With DFT (PBEsol), we obtain for B11 AuTi (biaxially strained by +1.5% in the (110) plane) a mean density of states in a window of roughly ±0.2 eV centred on EF of 0.525 states/eV per atom, a Fermi velocity averaged over the Fermi surface of 3.995 10⁵ m/s, a strain energy per atom of 6.900 meV atom⁻¹ and an average in-plane stress (tensile positive) of 4.520 GPa. Calculations on Fe2Mn5Ni3 (space group P4/mmm) with MEAM (force field) yield a minimum optical phonon frequency ω_min at the Γ point (imaginary modes negative) of 81.60 cm^-1. Calculations on FeNiCu2 (space group P4mm) with DFT (PBEsol) yield an orbital moment m_orb of the most strongly magnetic element of 0.061 Bohr magnetons. With HSE06 hybrid DFT, we obtain for Li4O4Rh (space group I4/m) a net magnetic moment μ of 0.33 μ_B/atom. Calculations on BiCsNa2 (space group Fm-3m) with HSE06 hybrid DFT yield an average volume per atom of 34.2 Å^3/atom. With r2SCAN meta-GGA, we obtain for GaPd5Zr (space group P4/mmm) an a-axis length of 4.019 Å, a lattice constant c of 6.977 Å, a D_calc of 10.21 g/cm³ and a mean NN distance of 2.602 Å. With r2SCAN meta-GGA, we obtain for Nb2RhTa3 (space group P4/mmm) (biaxially strained by -1.5% in the (001) plane) a lattice strain Δd/d0 of the (001) planes of 1.634 %. With DFT (PBEsol), we obtain for Ag2CuInS4 (space group Aem2) a mean density of states in a window of roughly ±0.4 eV centred on EF of 0.612 states/eV per atom and an energy difference ΔE with respect to the I-4 ordered configuration of 5.653 meV atom⁻¹.